We ran GGA-PBEsol on diffusion of the pair of substitutional Mo and a vacancy on Si sites along the Σ11 (113)[1-10] symmetric tilt grain boundary in fluorite NiSi2 (remark: not checked against measurements; not relaxed in its magnetic state) and found that its segregation energy from the same defect in bulk NiSi2 (negative if bound) is -0.51 eV.